First-principles data

## alpha-Al2O3 [R-3c, #167], C interstitial (C_i), charge +1, spin 1/2, about C1 symmetry, nucleus: O with 4 Al at 1.86 to 1.91 Å, 2.36 Å from the atom with the most spin
DD-PBE0 on HSE06 geometries results
remark: this charge is never the stable one; the sign means little, as η is near 1
quadrupole coupling eQVzz/h of ¹⁷O: 2.96 MHz

## alpha-quartz SiO2 [P3_221, #154], As-C pair (As_Si–C_O), charge 0, spin 1/2, about C1 symmetry, nucleus: O with 1 Si at 1.61 Å and 1 As at 1.80 Å, 2.74 Å from the atom with the most spin
r²SCAN on HSE06 geometries results
quadrupole coupling eQVzz/h of ¹⁷O: -5.98 MHz
net spin on the atom (in its Voronoi cell): 0.032 electrons

## monoclinic HfO2 [P21/c], interstitial Ni, charge +3, spin 1/2, about C1 symmetry, nucleus: O with 1 Ni at 1.83 Å and 3 Hf at 2.19 to 2.28 Å, 1.83 Å from the atom with the most spin
r²SCAN on HSE06 geometries results
quadrupole coupling eQVzz/h of ¹⁷O: -6.06 MHz
net spin on the atom (in its Voronoi cell): -0.022 electrons

## Si2N2O [Cmc21], Zn on Si's site, charge -1, spin 1/2, about C1 symmetry, nucleus: O with 2 Si at 1.62 to 1.63 Å, 2.71 Å from the atom with the most spin
r²SCAN on HSE06 geometries results
quadrupole coupling eQVzz/h of ¹⁷O: -5.14 MHz
net spin on the atom (in its Voronoi cell): 0.024 electrons

## hexagonal La2O3 [P-3m1], interstitial O, charge +1, spin 1/2, about Ci symmetry, nucleus: O with 4 La at 2.38 to 2.41 Å and 1 O at 2.60 Å, 2.6 Å from the atom with the most spin, mean of 2 alike
r²SCAN on HSE06 geometries results
remark: this charge is never the stable one
quadrupole coupling eQVzz/h of ¹⁷O: -0.65 MHz
net spin on the atom (in its Voronoi cell): 0.047 electrons

## HfSiO4 [I4_1/amd, #141], vacancy-H pair (V_O–H_i), charge -2, spin 1/2, about C1 symmetry, nucleus: O with 1 Si at 1.72 Å and 2 Hf at 2.09 to 2.21 Å, 3.79 Å from the atom with the most spin
r²SCAN on HSE06 geometries results
remark: the sign means little, as η is near 1
quadrupole coupling eQVzz/h of ¹⁷O: 2.59 MHz

## beta-Ga2O3, Al-O pair (Al_Ga–O_i), charge +1, spin 1/2, on the Ga site with 6 O at a mean 2.00 Å, about C1 symmetry, nucleus: O with 3 Ga at 1.84 to 1.94 Å, 2.61 Å from the atom with the most spin
r²SCAN on HSE06 geometries results
quadrupole coupling eQVzz/h of ¹⁷O: 5.33 MHz
net spin on the atom (in its Voronoi cell): 0.032 electrons

## monoclinic ZrO2 [P21/c], Cu on Zr's site, charge 0, spin 1/2, about C1 symmetry, nucleus: O with 2 Zr at 2.08 to 2.11 Å and 1 O at 2.38 Å, with the most spin
r²SCAN on HSE06 geometries results
quadrupole coupling eQVzz/h of ¹⁷O: -12.1 MHz
net spin on the atom (in its Voronoi cell): 0.731 electrons